DFT results

| compound | case | method | shortest Ir-C distance [Å] |
|---|---|---|---|
| gaseous IrCp(vtms)⁻ | doublet, rearranged, anion of: (cyclopentadienyl)(vinyltrimethylsilane)iridium | ωB97X-D3(BJ) | 2.071 |